Calculated properties

LiYCu2As2 [P-3m1] was studied in r2SCAN, where its net magnetization equals 0.0 Bohr magnetons per atom.

Bi2KS4Tl [No. 74] was studied in r2SCAN+rVV10, where its net magnetization equals 0.0 Bohr magnetons per atom.

Within r2SCAN, NSr3Zn [No. 221] is found to have a net magnetization of 0.0 Bohr magnetons per atom.

Within r2SCAN, BaO5Sr2Ti [No. 123] is found to have a net magnetization of 0.0 Bohr magnetons per atom.

Within r2SCAN, O6RbScSe2 [No. 186] is found to have a net magnetization of 0.0 Bohr magnetons per atom.

Within r2SCAN, Ag2Cl6Zr [No. 162] is found to have a net magnetization of 0.0 Bohr magnetons per atom.

Hf2SnTe2 [R-3m] was studied in r2SCAN+rVV10, where its net magnetization equals 0.0 Bohr magnetons per atom.

Within HSE06+D3, BrCdI [No. 31] is found to have a net magnetization of 0.0 Bohr magnetons per atom.

GaInS2 [No. 12] was studied in r2SCAN, where its net magnetization equals 0.0 Bohr magnetons per atom.

KO4SrTa [No. 129] was studied in r2SCAN, where its net magnetization equals 0.0 Bohr magnetons per atom.

AsO3Th2 [No. 12] was studied in r2SCAN, where its net magnetization equals 0.0 Bohr magnetons per atom.

Within r2SCAN, AuSc [No. 221] is found to have a net magnetization of 0.0 Bohr magnetons per atom.

CeHfO4 [No. 4] was studied in r2SCAN, where its net magnetization equals 0.0 Bohr magnetons per atom.

Within r2SCAN+rVV10, O4S2Zn [No. 15] is found to have a net magnetization of 0.0 Bohr magnetons per atom.

Cs2TeCl [C2/m] was studied in r2SCAN+rVV10, where its net magnetization equals 0.0 Bohr magnetons per atom.

AlO3Sb [No. 162] was studied in r2SCAN+D4, where its net magnetization equals 0.0 Bohr magnetons per atom.

Br2Pt2Se [No. 119] was studied in r2SCAN, where its net magnetization equals 0.0 Bohr magnetons per atom.

Within HSE06, I2MgO6 [No. 4] is found to have a net magnetization of 0.0 Bohr magnetons per atom.

I2Pt [No. 12] was studied in r2SCAN+rVV10, where its net magnetization equals 0.0 Bohr magnetons per atom.

Within r2SCAN+rVV10, CoLa2N3 [No. 71] is found to have a net magnetization of 0.4 Bohr magnetons per atom.

Zn2GaTe2Cl3 [Cm] was studied in r2SCAN+rVV10, where its net magnetization equals 0.0 Bohr magnetons per atom.

GePbTe2 [No. 166] was studied in r2SCAN+rVV10, where its net magnetization equals 0.0 Bohr magnetons per atom.

CuInLuZn [No. 216] was studied in r2SCAN, where its net magnetization equals 0.0 Bohr magnetons per atom.

Within r2SCAN, AsMnNa [No. 129] is found to have a net magnetization of 0.0 Bohr magnetons per atom.